Formula, Symmetry, Method, Formation energy [eV/atom], measured
anti-CdCl2-type Y2C, -, r²SCAN+rVV10, -0.4, -
CuSb2Xe4F20, "I-4, no. 82", r²SCAN+rVV10, -1.6, -
Ca4As2S, I-42d, r2SCAN meta-GGA, -1.7, -
ordered CuIn0.5Ga0.5S2, "I-42m, no. 121", r2SCAN meta-GGA, -0.7, -
Ba2IrO6, "P63mc, no. 186", r2SCAN meta-GGA, -1.8, -
Ag2ZnScF7, "Imm2, no. 44", r2SCAN meta-GGA, -2.7, -
TiNb2O7, Cm, r2SCAN meta-GGA, -3.0, -
LiSrAs, "Pnma, no. 62", r2SCAN meta-GGA, -1.2, -
Tl2Pb(SeO4)2, R-3m, r²SCAN+rVV10, -1.0, -
Sc7P3, "P63mc, no. 186", r2SCAN meta-GGA, -1.1, -
tetragonal BiOCl, P4/nmm, r²SCAN+rVV10, -1.5, formation enthalpy = -87.7 kcal/mol (298 K)
VBr3, "P-1, no. 2", r²SCAN+U+rVV10, -1.0, "VBr3 (R-3): formation enthalpy = -447.9 kJ/mol, or -1.161 eV/atom (298 K)"
RbGdS2, "R-3m, no. 166", r²SCAN+rVV10, -2.1, -
CaPt(BO3)2, "R-3, no. 148", r2SCAN meta-GGA, -2.2, -
AgCr2Se4, "Fd-3m, no. 227", r2SCAN meta-GGA, -0.7, -
ThTe2I2, "C2/m, no. 12", r²SCAN+rVV10, -1.2, -
Sr2ErRuO6, "P21/c, no. 14", r2SCAN meta-GGA, -2.8, -
inverse Heusler Fe2CoGe, -, r2SCAN meta-GGA, -0.1, -
YbPdAl2, Cmcm, r2SCAN meta-GGA, -0.8, -
ThCuPO, "P4/nmm, no. 129", r2SCAN meta-GGA, -2.2, -
Ca3La4O9, "R3, no. 146", r2SCAN meta-GGA, -3.3, -
Cr3IrN, "Pm-3m, no. 221", r2SCAN meta-GGA, -0.4, -
YBi(AsO4)2, "I-4m2, no. 119", r2SCAN meta-GGA, -2.0, -
BaSrAuN, "Cmcm, no. 63", r²SCAN+rVV10, -0.8, -